DFT results

At the CAM-B3LYP level, InPTeZn (space group R3m, #160) (cell parameters taken from ZnInPSe) shows a calculated band-gap energy of 4.28 eV.
According to AFQMC, C$_{3}$GaGe$_{2}$NSi (space group Pm, #6) has an atomisation energy per atom of 5.470 eV per atom.